Simulation summary

A Ga atom (bonded to 4 O; 2.86 Å from the defect) at interstitial H (charge +1; as a hydroxyl; nearest metals Zn at 2.3 Å, Zn at 2.5 Å, In at 2.7 Å, Ga at 2.9 Å and Ga at 3.0 Å) in amorphous In-Ga-Zn oxide (In:Ga:Zn = 2:2:1) was studied in r²SCAN (remark: such values missed their lab check; a learned potential made the glass; includes a lasting rearrangement of the glass), where its quadrupole coupling C_Q of ⁷¹Ga equals 21.4 MHz and its field-gradient asymmetry η equals 0.29. Within RPBE//rev-vdW-DF2, SiIN(CH3)2* → N(CH3)2* + SiI* on Si-terminated TaSi2(10-12) (remark: not checked against measurements) is found to have a reaction energy (each species adsorbed separately) of -0.28 eV.